At the LAK on r2SCAN geometries level, an O atom (bonded to 1 Ga and 3 Zn at 1.92 to 2.13 Å) in a-InGaZnO$_4$ (cooling rate 270 K/ps) (undefected host, quenched structure no. 5) (remark: such values missed their lab check; a learned potential made the glass) shows a quadrupole coupling C_Q of ¹⁷O of 1.12 MHz.